First-principles data

* BaSb2 (I41/amd): rev-vdW-DF2 density of states within about 0.4 eV of the Fermi energy 0.503 states/eV per atom
* lithium sulfide (#62), (010) facet, film 5.6 angstroms in thickness: DFT-PBEsol ionization energy 5.2 eV
* YRu2Ga2B (#123), Co on the Ru site, 1-in-8 replacement: hybrid DFT (HSE06) substitutional energy 1.1 eV
* Ti4S6TeSe (Cm): rev-vdW-DF2 ΔHf -1.3 eV atom⁻¹
* Ta4NbC5, thin film exposing the (001) face, approximately 9 Å thick, with V on the outermost Ta sites: hybrid DFT (HSE06) E_vac − EF 4.0 eV
* PdSnSe4 (P2/m): rVV10 average volume per atom 24 Å³ per atom
* Sc7CBr12 (#146), I on the Br site (site 3 of 4), 1-in-24 replacement: hybrid DFT (HSE06) (remark: doubtful: the cells may differ in a second way, such as a distortion that only some of them made, so their differences needn't come from the stated change) density of states within about 0.4 eV of the Fermi energy 0.248 states/eV per atom
* Li2RaSnSe4 (I-42m): DFT (r2SCAN) electron effective mass 0.49 m_0
* CdZnO2 (#115), Hg on the Zn site, 1-in-8 replacement: hybrid DFT (HSE06) (remark: doubtful: it includes the strain energy of another functional's geometry) substitutional energy 2.9 eV
* Mg5InY8Ga2 (#65), small pair separation: TM (remark: doubtful: it includes the strain energy of another functional's geometry) energy of the pair relative to the two isolated defects 0.128 eV
* plutonium monoantimonide (#225), (001) facet, film 15.3 angstroms in thickness: DFT-PBEsol E_vac − EF 4.1 eV
* Ag6InSb (I4/mmm): DFT (r2SCAN) a-axis lattice constant 5.069 Å, unit cell dimension c 12.02 Å, theoretical density 9.503 g/cm3, mean NN distance 2.883 Å, mean bond length at the Ag site for 10-fold coordination 2.947 Å
* Hf3S2SeTe3 (#8), Bi on the Hf site (next to 2 S, 1 Se and 3 Te), 1-in-9 replacement: rVV10 substitutional energy 2.9 eV
* La4Br5Cl (#12), (010) facet, film 4.0 angstroms in thickness: WC ionization energy 2.4 eV
* AlTaSeS3 (#12): r2SCAN+D3(BJ) average volume per atom 21 Å³ per atom
* SrYAgIn (I-4m2): hybrid DFT (HSE06) density of states within about 0.4 eV of the Fermi energy 0.497 states/eV per atom
* Zn3MoN4 (#31), C on the N site (site 2 of 3), 1-in-16 replacement: vdW-DF-cx calculated max. energy gap near EF 1.714 eV, calculated HOMO-LUMO energy gap ΔEHL 0.000 eV
* Sn2Ge2SeTe3 (#2): DFT (r2SCAN) average volume per atom 28 Å³ per atom
* ZrTa2C3 (C2/c): DFT (r2SCAN) density of states within about 0.4 eV of the Fermi energy 0.273 states/eV per atom
* HfZrPt2GaBi (#82): hybrid DFT (HSE06) calculated energy band gap 1.2 eV
* Hf3RhPd2Al3 (#189), (10-10) facet, film 6.2 angstroms in thickness: DFT (r2SCAN) density of states within about 0.2 eV of the Fermi energy 0.903 states/eV per atom
* CsCuZrSe3 (Cmcm), neutral Zr-on-Cu antisite, 36-atom cell: DFT-PBEsol calculated max. energy gap near EF 0.570 eV, calculated HOMO-LUMO energy gap ΔEHL 0.000 eV
* β-gallium(II) sulfide, Si on the S site, 1-in-16 replacement: HSE06+D3(BJ) calculated HOMO-LUMO energy gap ΔEHL 0.872 eV
* TaMo2Si6 (#21), neutral Si vacancy (next to 2 Mo, 5 Si and 3 Ta), relative to the pure elements, supercell of 36 atoms: DFT-PBEsol defect formation energy 2.3 eV
* 2H-tin disulfide, Se on the Sn site, 1-in-9 replacement: DFT (LDA) (remark: doubtful: it includes the strain energy of another functional's geometry) substitutional energy 2.0 eV
* Zr3Fe2Au (#123), (101) facet, film 11.8 angstroms in thickness: hybrid DFT (HSE06) E_vac − EF 3.6 eV
* Sr6PdNi (#163), neutral Ni-on-Pd antisite, cell size N_atoms = 32: optB88-vdW calculated HOMO-LUMO energy gap ΔEHL 0.000 eV
* HfGa7 (Fm-3m), Pb substituting for Ga (next to 12 Ga), 1 in 28: SG4 (remark: doubtful: it includes the strain energy of another functional's geometry) substitutional energy 0.8 eV
* FrRhF6 (#148): DFT (r2SCAN) a-axis lattice constant 7.913 Å, unit cell dimension c 8.103 Å
* Ca2PtPd (#225), (110) facet, film 4.9 angstroms in thickness: BEEF-vdW E_vac − EF 3.2 eV
* Ta5Mn (Cmmm): PET-OMat-S (machine-learned potential) compression modulus 196 GPa
* Li6P2Te7Se (#6): DFT-PBEsol ΔHf -0.5 eV atom⁻¹